Computed values

With r²SCAN, we obtain for MgMnPt6 (P4/mmm, no. 123) a bandwidth of hyperbolic dispersion of 0.00 eV and an average imaginary part of the interband relative permittivity (800–2500 nm) of 43.
With r²SCAN, we obtain for Cu6Si (R-3m, no. 166) a worst-axis resistivity scaling figure of merit ρ_0 × λ of 9.54 ×10⁻¹⁶ Ω m².
Calculations on Ho2PdGe6 (Amm2, no. 38) with r²SCAN yield a bandwidth of hyperbolic dispersion of 0.00 eV and an average imaginary part of the interband relative permittivity (800–2500 nm) of 44.
Calculations on LaNiGa (P2_1/c, no. 14) with r²SCAN yield an absorption cross section per unit volume of a small sphere in water from 400 to 700 nm of 15 μm²/μm³ and an absorption cross section per unit volume of a small sphere in water from 700 to 1350 nm of 5.6 μm²/μm³.